* vysotskite (PdS) (P42/m): r2SCAN effective mass of electrons 0.43 m_0